Simulation summary

RPBE on r²SCAN geometries predicts that Ga_Ta substitutional defect in amorphous Ir45Ta55 (mean over sites) (remark: not checked against measurements; a learned potential made the glass; only 2 sites gave a value) has a substitution energy relative to bulk Ga and bulk Ta of 0.01 eV.